Simulation summary

formula; symmetry; case; functional; remark; result
Mg2CdZn3O6; P3m1; +2.4% biaxial strain in the (11-20) plane; DFT (PBEsol); -; "hole effective mass (harmonic mean over directions) 1.110 m_e; E_strained − E_unstrained 10.53 meV/atom; average in-plane stress (tensile positive) 6.799 GPa"
Sr2TiSnO6; P4/mmm; +3.38% shear strain between [001] and [100]; DFT-LDA; -; hole effective mass (harmonic mean over directions) 1.104 m_e
ordered Ca₀.₅Sr₀.₅HfO₃; Pmm2; at the lattice parameters of CaSrTi₂O₆; DFT (PBE); doubtful; hole effective mass (harmonic mean over directions) 2.994 m_e
YSc₂In₂N₅; R3m; -; DFT (PBEsol); -; hole effective mass (harmonic mean over directions) 0.411 m_e
WMo3S8; Imm2; -; DFT-LDA; -; hole effective mass (harmonic mean over directions) 0.723 m_e
Ta₂O₅; Cmmm; +3% strain applied along the [100] axis; DFT (PBEsol); -; "hole effective mass (harmonic mean over directions) 2.232 m_e; E_strained − E_unstrained 9.793 meV/atom; uniaxial tensile stress (negative in compression) 7.829 GPa"
PtSe₂; -; two-dimensional crystal, in-plane uniaxial ε = +1.2%, ⊥ shortest lattice translation; GFN1-xTB (tight binding); -; "hole effective mass (harmonic mean over directions) 1.922 m_e; E_strained − E_unstrained 0.831 meV/atom; 2D uniaxial stress σ (positive in tension) 0.559 N/m"
Sr₃CdF₈; Pm3̄m; -; DFT-LDA; -; hole effective mass (harmonic mean over directions) 3.723 m_e
SrZrCO; P3m1; -; SCAN; doubtful; hole effective mass (harmonic mean over directions) 1.658 m_e
Y₃Sc₂InN₆; P2/m; -0.75% strain applied along the [100] axis; PW91; -; hole effective mass (harmonic mean over directions) 0.482 m_e
ordered TlAlS₀.₅Se₁.₅; P3m1; -2.4% strain applied along the [11̄00] axis; PBE+D3(BJ); doubtful; hole effective mass (harmonic mean over directions) 0.387 m_e
ordered CsCl₀.₅I₀.₅; R3̄m; -; DFT (PBE); -; hole effective mass (harmonic mean over directions) 1.629 m_e